Within PBEsol, ZnTaVO6 (P1) is found to have an avg. distance from Ta to its 2 NNs of 1.805 Å. Within PBEsol, ZnTa2O6 (C2) is found to have an avg. distance from Ta to its 2 NNs of 1.845 Å.